First-principles data

LDA run on scheelite WSrO₄, (001)-oriented surface, 5.9 Å slab finished: surface formation energy = 0.63 J m⁻²
PBE+D3(BJ) run on monoclinic SnZrS₄ [P2/m], two-dimensional crystal, 4-layer stack finished: IP = 6.46 eV
MACE-MPA-0+D3(BJ) (machine-learned potential) run on monoclinic Bi₅SbSeTe₈ [Cm] finished: E_form = -0.25 eV atom⁻¹
RPBE run on monoclinic WNbS₄ [Cm], two-dimensional crystal, 2-layer stack finished: N(E) within ~0.2 eV of EF = 0.460 states/eV per atom
vdW-DF-cx run on TiGeSi, (001) film, about 9 Å thick (on the ordered crystal's own axes), with Pd for the outermost Ge finished: electron work function = 4.19 eV
PBEsol run on Si₃C, (112̄0) thin film, approx. thickness 8 Å, Ge instead of the outermost Si finished: calculated band gap Eg = 0.00 eV
PBEsol run on trigonal Bi₂Se [P3̄m1], (101̄0)-oriented surface, 3.6 Å slab (remark: doubtful) finished: electron work function = 4.25 eV
PBE+D3(BJ) run on orthorhombic ordered GaSe₀.₂₅S₀.₇₅ [Imm2], neutral missing Se atom, 32-atom host supercell, chemical potentials taken from the elemental phases finished: defect formation enthalpy ΔHf = 2.69 eV
LDA run on alpha-cristobalite SiO₂, (001)-oriented surface, 8.9 Å slab finished: IP = 8.39 eV; vs measured: SiO2 (amorphous): ionisation energy = 9.4 eV
PET-OMat-S (machine-learned potential) run on rhombohedral Sr₂N [R3̄m], (112̄0)-oriented surface, 5.7 Å slab finished: surface formation energy = 0.50 J m⁻²
optB88-vdW run on TiSnS4 [C2/m], sheet, 2 layers finished: cleavage energy Ecl = 0.40 J m⁻²
PBEsol run on rhombohedral ordered Hf₀.₂Ti₀.₈N [R3̄m], neutral missing N atom (site 2 of 3), 40-atom supercell finished: N(E) within ~0.4 eV of EF = 0.394 states/eV per atom
PBEsol run on monoclinic CrPAs [C2/m], (100)-oriented surface, 7.3 Å slab (remark: doubtful) finished: surface formation energy = 1.54 J m⁻²
PBE run on cubic MoIn₇ [Im3̄m] (remark: not the ground state) finished: volume per atom = 24.3 Å^3/atom
vdW-DF-C09 run on trigonal AlBN₂ [P3m1], Mg incorporated on the Al sublattice, sublattice concentration 1/9 (remark: doubtful: it includes the strain energy of another functional's geometry) finished: substitution energy = 3.54 eV
PBE run on rhombohedral Sn₃HfS₈ [R3̄m], Bi incorporated on the Sn sublattice, sublattice concentration 1/6 finished: substitution energy = 0.95 eV
rSCAN run on InVC2 [R3m], (11-20) surface, 10.2 Å film finished: IP = 4.28 eV
HSE06@PBE run on PbSe [Cmcm], sheet, 1 layer finished: calculated band gap Eg = 1.70 eV; vs measured: bulk PbSe (NaCl type, Fm-3m): band gap = 0.26 eV (at L)
r2SCAN run on orthorhombic AlInCu₂O₄ [Pnnm], neutral missing Cu atom, 32-atom supercell (remark: doubtful) finished: net spin magnetisation per cell = 0.000 μ_B, maximum spin magnetic moment on a single atom = 0.000 μ_B
rev-vdW-DF2 run on rhombohedral Bi₂MnSe₂Te₂ [R3m] finished: maximum spin magnetic moment on a single atom = 4.200 μ_B
LDA run on rhombohedral Al₅Ga₃P₄Sb₄ [R3m], neutral missing Ga atom (site 2 of 3), 48-atom supercell (remark: doubtful) finished: net spin magnetisation per cell = 0.443 μ_B, maximum spin magnetic moment on a single atom = 0.112 μ_B
PBE run on tetragonal Al₃CuLa [I4mm], (100)-oriented surface, 8.6 Å slab finished: mean nearest-neighbour (NN) spacing = 2.633 Å, extent of the slab's atomic coordinates along the surface normal = 6.713 Å, shortest nearest-neighbor distance = 2.403 Å
r2SCAN run on orthorhombic PtHfSi₂ [Pmc2₁], (010)-oriented surface, 20.4 Å slab finished: electron work function = 3.53 eV
HSE06 run on hexagonal CdTe [P6₃mc], (112̄0)-oriented surface, 9.2 Å slab finished: IP = 5.89 eV; vs measured: CdTe (F-43m): ionisation energy = 5.9 eV (sum of gap and electron affinity)